Calculated properties

R-3 La4Ti3O12(10-14) on F-43m GaAs(100) by r2SCAN+rVV10 -> work of separation 1.32 J/m², shortest distance across 1.85 Å, interface dipole -2.13 eV
Fe3Al(111) (Fm-3m)/TiN(100) (Fm-3m) stack, coincidence cell 2 by r2SCAN+rVV10 -> work of separation 2.90 J/m², shortest distance across 1.90 Å, contact potential 1.00 eV